Computed values

According to HSE06, an O vacancy in amorphous InGaZnO4 of low density (5.24 g/cm³) (168-atom sample no. 7) (remark: a learned potential made the glass; not checked against measurements; the RPA puts such levels lower in energy) has an energy separation EC − ET for the +2/0 transition between the lowest-energy sites of the two charge states of 0.17 eV.